formula & symmetry & method & remark & softest optical mode frequency at q = 0 (negative if unstable) [cm^-1] \\
\hline
cubic perovskite RbCdF$_{3}$ & - & PET-MAD-S 1.6 (machine-learned potential) & - & 66.68 \\
NiSi & Pmmn, no. 59 & rev-vdW-DF2 & doubtful: it relaxed to a cell whose proportions differ from the given one's by over 8% & 179.9 \\